Calculated properties

Formula, Symmetry, Functional, Bulk modulus [GPa]
SnNb₂Te₆, #12, r2SCAN+rVV10, 32
H₈N₂IBr, #99, HSE06+D3, 12
HfZr2N3, P21/m, MACE-MPA-0 (machine-learned potential), 257
AlRuZr, #63, PET-MAD-S 1.6 (machine-learned potential), 145
CuSbSe, #198, r²SCAN, 72
Mn2Co3Al, Cmmm, GGA-PBEsol, 221
ZrTi2WC4, C2/m, GGA-PBEsol, 287
GaNi₂Sc₄Ge₄, #12, SevenNet-0 (machine-learned potential), 108
Sr₂Si₂S₅O, #139, SevenNet-l3i5 (machine-learned potential), 77
TlCsO₂, #166, MACE-MPA-0+D3(BJ) (machine-learned potential), 74
CuHg2BS4, I-4, GGA-PBEsol, 84
Ga₃AlCu₄Zr₄, #215, MACE-MPA-0 (machine-learned potential), 95